DFT results

When orthorhombic Sr₂GaAlS₅ [Cmc2₁, No. 36] is calculated with HSE06 hybrid DFT, the computed direct band gap is 3.12 eV and the computed fundamental gap including spin–orbit effects is 3.09 eV. When tetragonal Al₂BiAs [I4̄2d, No. 122] is calculated with GW (G0W0@r²SCAN), the computed direct band gap is 1.63 eV, the quasi-particle pole strength at the valence band top is 0.78, the quasiparticle renormalization factor Z at the CBM is 0.78, the computed fundamental gap including spin–orbit effects is 1.33 eV and the computed direct band gap with SOC is 1.33 eV. We ran HSE06 hybrid DFT on trigonal K₂Ti₂Sn₂O₇ [P3̄m1, No. 164] and found that its computed direct band gap is 3.43 eV, its computed fundamental gap including spin–orbit effects is 3.21 eV and its computed direct band gap with SOC is 3.36 eV. We ran HSE06 hybrid DFT on monoclinic Cs₂NaAs₇ [P2₁/c, No. 14] and found that its computed direct band gap is 2.16 eV and its computed fundamental gap including spin–orbit effects is 2.13 eV. We ran HSE06 hybrid DFT on ErYO2Te [P21/m] (remark: 4f levels left out) and found that its computed direct band gap is 3.18 eV, its computed fundamental gap including spin–orbit effects is 2.50 eV and its computed direct band gap with SOC is 3.10 eV. When C10H3Cl6NO [P21] is calculated with HSE06 hybrid DFT, the computed direct band gap is 3.94 eV and the computed fundamental gap including spin–orbit effects is 3.94 eV. We ran HSE06 hybrid DFT on monoclinic Cs₄Sb₂S₅ [Cm, No. 8] and found that its computed direct band gap is 3.18 eV, its computed fundamental gap including spin–orbit effects is 3.07 eV and its computed direct band gap with SOC is 3.16 eV. We ran HSE06 hybrid DFT on orthorhombic MnNb₂O₆ [Pbcn, No. 60] and found that its computed direct band gap is 3.67 eV. When orthorhombic FrMnVF₆ [Imma, No. 74] is calculated with HSE06 hybrid DFT, the computed direct band gap is 3.40 eV and the computed fundamental gap including spin–orbit effects is 3.36 eV. When orthorhombic CsCeHgTe₃ [Cmcm, No. 63] is calculated with r²SCAN+rVV10, the computed direct band gap is 0.84 eV and the computed fundamental gap including spin–orbit effects is 0.78 eV. When trigonal CsTmCdBr₆ [P312, No. 149] is calculated with HSE06 hybrid DFT (remark: 4f levels left out), the computed direct band gap is 4.70 eV. When orthorhombic YAuSnS₃ [Cmcm, No. 63] is calculated with HSE06 hybrid DFT, the computed direct band gap is 1.48 eV, the computed fundamental gap including spin–orbit effects is 1.34 eV and the computed direct band gap with SOC is 1.44 eV. We ran HSE06 hybrid DFT on monoclinic AgAuO₂ [P2₁/c, No. 14] and found that its computed direct band gap is 2.10 eV, its computed fundamental gap including spin–orbit effects is 1.86 eV and its computed direct band gap with SOC is 2.14 eV. When triclinic C₁₄H₃₈N₈NiO₁₂ [P1̄, No. 2] is calculated with HSE06 hybrid DFT, the computed direct band gap is 2.99 eV. We ran r²SCAN+U+rVV10 on monoclinic CsCu₂TcCl₈ [C2/m, No. 12] and found that its computed direct band gap is 0.09 eV. We ran HSE06 hybrid DFT on CaMn2O4 [P21/m] and found that its computed direct band gap is 3.34 eV. When KCdMnCl6 [C2/c] is calculated with r²SCAN+U+rVV10, the computed direct band gap is 0.85 eV. We ran HSE06 hybrid DFT on Sr2BiF [Cmce] and found that its computed direct band gap is 1.12 eV, its computed fundamental gap including spin–orbit effects is 0.54 eV and its computed direct band gap with SOC is 0.84 eV. We ran r²SCAN+U on monoclinic La₃Cr₄AmO₁₂ [Pm, No. 6] and found that its computed direct band gap is 0.65 eV and its computed fundamental gap including spin–orbit effects is 0.50 eV. We ran HSE06 hybrid DFT on triclinic C₁₆H₁₇BrN₂O₄ [P1̄, No. 2] and found that its computed direct band gap is 3.34 eV and its computed fundamental gap including spin–orbit effects is 3.31 eV. When trigonal Ni₂Al₂Se₅ [P3̄m1, No. 164] is calculated with r²SCAN+rVV10, the computed direct band gap is 1.18 eV. When InIBr [C2] is calculated with HSE06 hybrid DFT, the computed direct band gap is 3.18 eV, the computed fundamental gap including spin–orbit effects is 2.67 eV and the computed direct band gap with SOC is 3.11 eV. We ran HSE06 hybrid DFT on β-UO₂(OH)₂ and found that its computed direct band gap is 4.74 eV, its computed fundamental gap including spin–orbit effects is 4.26 eV and its computed direct band gap with SOC is 4.32 eV. When monoclinic YCo₃O₆ [C2/m, No. 12] is calculated with HSE06 hybrid DFT, the computed direct band gap is 4.24 eV and the computed fundamental gap including spin–orbit effects is 4.15 eV.